tetragonal ScVBi (I4/mmm); DFT (PBE); mass density: 8.04 g cm⁻³; energy relative to competing phases: 272 meV/atom; E_coh: 4.19 eV per atom; density of states at the Fermi energy: 0.93 per eV per atom
Lu3Fe2Si3 (Cmcm); DFT (r2SCAN); mean atomic volume: 17.4 A^3/atom
Ca2CuO2Cl2 (I4/mmm); DFT (r2SCAN); mass density: 3.63 g cm⁻³; energy relative to competing phases: -2 meV/atom; E_coh: 4.67 eV per atom
orthorhombic Cs₂Zn₃SiP₄ (C222); DFT (r2SCAN); heat of formation: -0.49 eV per atom